Calculated properties

## CoNi2Cu intermetallic (#123)
r2SCAN results
ε′(633 nm): -16
imaginary part of the relative permittivity at 633 nm: 19

## Ba2FeCl6 (P21/c)
r2SCAN+U+rVV10 results
electron effective mass for density of states calculations: 20 m_e
conduction band effective density of states N_c at 300 K: 2.3e+21 cm^-3
CB1–CB2 separation within the CBM spin channel: 0.16 eV
m_h*: 27 m_e
valence-band density-of-states effective mass: 12 m_e
valence band effective density of states N_v at 300 K: 1e+21 cm^-3

## ordered PdGe0.25Si0.75 (#6)
r2SCAN results
ε′(633 nm): 4.5
imaginary part of the relative permittivity at 633 nm: 19

## NaLi2SbCl8 (#2)
r2SCAN+rVV10 results
average net Bader charge per Na atom: 0.89 e
average net Bader charge per Li atom: 0.91 e
average net Bader charge per Sb atom: 2.34 e
average net Bader charge per Cl atom: -0.63 e

## strontium rhodium gallium boride (SrRh2Ga2B) (#123)
r2SCAN results
absorptive part of the interband relative permittivity at 0.5 eV: 20
absorptive part of the interband relative permittivity at 0.75 eV: 21
absorptive part of the interband relative permittivity at 1 eV: 32
absorptive part of the interband relative permittivity at 1.25 eV: 21
absorptive part of the interband relative permittivity at 1.5 eV: 19
absorptive part of the interband relative permittivity at 2 eV: 9.6

## magnesium beryllium arsenide (MgBe2As2) (#164)
r2SCAN results
VB1–VB2 splitting: 0.00 eV

## Cs2Y2PuS6 (C2/m)
r2SCAN+rVV10 results
stiffness matrix element C44: 15.9 GPa
stiffness matrix element C55: 14.9 GPa
stiffness matrix element C66: 27.4 GPa
stiffness matrix element C15: -6.5 GPa
stiffness matrix element C25: 6.3 GPa
stiffness matrix element C35: -0.4 GPa

## YPdPt2Ga2 intermetallic (#164)
r2SCAN results
plasma frequency: 5.89 eV
root-mean-square Fermi velocity: 7.71 ×10⁵ m/s
resistivity–mean free path product (ρλ): 12.0 ×10⁻¹⁶ Ω m²
plasma frequency along the direction where it is lowest: 4.32 eV
maximum plasma energy ħω_p: 6.53 eV
resistivity scaling figure of merit ρλ for the best axis: 10.0 ×10⁻¹⁶ Ω m²